| Formula | Symmetry | System | Method | Result |
|---|---|---|---|---|
| BiSc2LiO6 | #146 | (0001) biaxial strain, ε = -0.75% | PET-OMAD-S (machine-learned potential) | strain energy Es 0.990 meV/atom; mean in-plane stress σ∥ (positive = tensile) -1.844 GPa |
| Al2Ni2AgCu | #38 | - | DFT-r2SCAN | average volume per atom 13 Å³/atom |